Computed values

gaseous SiH(NEt2)2⁺, singlet, cation of: bis(diethylamido)hydridosilicon | ωB97X-D3(BJ) | zero point energy (ZPE) 7.957 eV
gaseous CrO2Cl2⁺, doublet, rearranged, cation of: dichlorodioxochromium | ωB97X-D3(BJ) | zero point energy (ZPE) 0.265 eV | ω_min (harmonic) 78 cm⁻¹ | highest harmonic frequency ω_max 1214 cm⁻¹
gaseous CH2tBu⁺, singlet, rearranged, cation of: neopentyl radical | ωB97X-D3(BJ) | zero point energy (ZPE) 4.004 eV
gaseous Si(NH2)(OMe)2⁻, singlet, anion of: amidodimethoxosilicon | ωB97X-D3(BJ) | zero point energy (ZPE) 2.981 eV
gaseous Rh(SiH3)(CO)3⁺, doublet, cation of: tricarbonyl(silyl)rhodium | ωB97X-D3(BJ) | zero point energy (ZPE) 1.346 eV
gaseous CoCp(CO)(PH3)⁻, doublet, anion of: carbonyl(cyclopentadienyl)(phosphine)cobalt | ωB97X-D3(BJ) | zero point energy (ZPE) 3.165 eV
gaseous Rh(CO)3, name: tricarbonylrhodium | ωB97X-D3(BJ) | zero point energy (ZPE) 0.626 eV | ω_min (harmonic) 32 cm⁻¹ | highest harmonic frequency ω_max 2199 cm⁻¹
gaseous (CH2SiH2)3⁺, doublet, cation of: 1,3,5-trisilacyclohexane | ωB97X-D3(BJ) | zero point energy (ZPE) 3.594 eV
gaseous HfF4(PH3)⁺, doublet, in loosely held pieces, cation of: tetrafluoro(phosphine)hafnium | ωB97X-D3(BJ) | zero point energy (ZPE) 0.927 eV
gaseous SiPhF2, name: difluoro(phenyl)silicon | ωB97X-D3(BJ) | zero point energy (ZPE) 2.661 eV
gaseous IBr⁺, doublet, cation of: iodine monobromide | ωB97X-D3(BJ) | zero point energy (ZPE) 0.021 eV | harmonic vibrational frequency 338 cm⁻¹
gaseous dmap⁻, singlet, anion of: 1-dimethylamino-2-propoxyl radical | ωB97X-D3(BJ) | zero point energy (ZPE) 4.563 eV
gaseous VOCl2, name: dichlorooxovanadium | ωB97X-D3(BJ) | zero point energy (ZPE) 0.156 eV
gaseous SiCl2(AsH3)⁺, doublet, cation of: (arsine)dichlorosilicon | ωB97X-D3(BJ) | zero point energy (ZPE) 0.804 eV | ω_min (harmonic) 88 cm⁻¹ | highest harmonic frequency ω_max 2406 cm⁻¹
gaseous Cr(CO)6⁺, doublet, cation of: hexacarbonylchromium | ωB97X-D3(BJ) | zero point energy (ZPE) 1.343 eV
gaseous ZnH(SiH3)⁻, doublet, anion of: hydrido(silyl)zinc | ωB97X-D3(BJ) | zero point energy (ZPE) 0.754 eV | ω_min (harmonic) 87 cm⁻¹ | highest harmonic frequency ω_max 2109 cm⁻¹
gaseous TiCpBr2⁺, singlet, cation of: dibromo(cyclopentadienyl)titanium | ωB97X-D3(BJ) | zero point energy (ZPE) 2.394 eV
gaseous VOF2⁺, singlet, cation of: difluorooxovanadium | ωB97X-D3(BJ) | zero point energy (ZPE) 0.236 eV
gaseous TiPhCl3, name: trichloro(phenyl)titanium | ωB97X-D3(BJ) | zero point energy (ZPE) 2.598 eV
gaseous YCl2(NHMe)⁻, doublet, anion of: dichloro(methylamido)yttrium | ωB97X-D3(BJ) | zero point energy (ZPE) 1.478 eV
gaseous Co(OAc)2, name: bis(acetato)cobalt | ωB97X-D3(BJ) | zero point energy (ZPE) 2.802 eV
gaseous PO2F⁺, doublet, cation of: fluorodioxophosphorus | ωB97X-D3(BJ) | zero point energy (ZPE) 0.277 eV
gaseous Ta(OMe)2, name: dimethoxotantalum | ωB97X-D3(BJ) (remark: a ground state's spin is unsure) | zero point energy (ZPE) 2.282 eV
gaseous Ru(O2CH), name: (formato)ruthenium | ωB97X-D3(BJ) | zero point energy (ZPE) 0.627 eV | ω_min (harmonic) 187 cm⁻¹ | highest harmonic frequency ω_max 3055 cm⁻¹